Calculations on Ge(111), with one Cl on each top Ge atom, after adsorbing 3.2 Cl per nm² (1.25 nm² cell) with r2SCAN+rVV10 (remark: a rebuilt layer, which a real surface needn't reach; from a provisional projection) yield an avg. ICOHP (Ge–Ge back bonds, intact), before modification, surface Ge binding 1 added Cl of -5.23 eV and a post-modification mean ICOHP of surviving Ge-Ge back bonds at surface Ge bonded to 1 added Cl of -5.37 eV.